Simulation summary

When monoclinic Zn5Pt2Ba5 [C2/m] is calculated with DFT (r2SCAN), the bulk modulus is 26 GPa. We ran r2SCAN+U on cubic RhFeBa2O6 [Fm-3m] and found that its bulk modulus is 162 GPa. We ran r2SCAN+rVV10 on triclinic C8H14O4 [P1] and found that its bulk modulus is 15 GPa. We ran r2SCAN+rVV10 on hexagonal Ba7I2Br12 [P-6] and found that its bulk modulus is 30 GPa. We ran DFT (r2SCAN) on GdNpO4 [P4/mmm] and found that its bulk modulus is 203 GPa. We ran DFT (r2SCAN) on hexagonal Zn4Ag3 [P63/m] and found that its bulk modulus is 104 GPa. We ran DFT (r2SCAN) on orthorhombic SnAg2CaS4 [I222] and found that its bulk modulus is 32 GPa. When cubic AuCu4Nd [F-43m] is calculated with DFT (r2SCAN), the bulk modulus is 123 GPa. We ran DFT (r2SCAN) on Sr2AgAuO4 [C2/m] and found that its bulk modulus is 93 GPa. When trigonal VTi3C2As2 [P3m1] is calculated with DFT (r2SCAN), the bulk modulus is 189 GPa. When tetragonal Rb3SiF7 [P4/mbm] is calculated with DFT (r2SCAN), the bulk modulus is 32 GPa. We ran r2SCAN+rVV10 on tetragonal Al3AgAs2Te2 [P-4m2] and found that its bulk modulus is 62 GPa. When tetragonal SnIn3Pt12 [P4/mmm] is calculated with DFT (r2SCAN), the bulk modulus is 220 GPa. We ran DFT (r2SCAN) on tetragonal AlGa3Ag4Sr2 [P-4m2] and found that its bulk modulus is 62 GPa. We ran DFT (r2SCAN) on rhombohedral PtPd8Ba3 [R-3m] and found that its bulk modulus is 99 GPa. When tetragonal Pd9Nb2Sc [I4/mmm] is calculated with DFT (r2SCAN), the bulk modulus is 190 GPa.